Simulation summary

Formula; Symmetry; Method; Energy difference ΔE with respect to the I4/mmm phase [meV atom⁻¹]
mercurous fluoride; Fm-3m, no. 225; RPA@r²SCAN; 487.8